Calculated properties

the reaction Ru(PhEt)(chd)(g) + 16 N2O(g) → Ru(s) + C6H6(g) + 8 CO2(g) + 6 H2(g) + 16 N2(g) (PhEt: ethylbenzene, chd: 1,3-cyclohexadiene) was studied in ωB97M-V with measured sublimation enthalpies (remark: this method missed its lab check), where its ΔHr at 298 K equals -48.21 eV.
the reaction MoF6(g) + 2 (CH3)3CNH2(g) → Mo(s) + 2 CH3C(CH2)CH3(g) + N2(g) + 6 HF(g) was studied in ωB97M-V with measured sublimation enthalpies (remark: this method missed its lab check), where its ΔHr at 298 K equals 1.83 eV.